Calculated properties

* Ba4PdO6 [No. 167]: DFT (PBE) (remark: without LO-TO splitting) top optical phonon 452 cm⁻¹
* MoRuSi [No. 189]: WC density of states at the Fermi level 1.218 states/eV per atom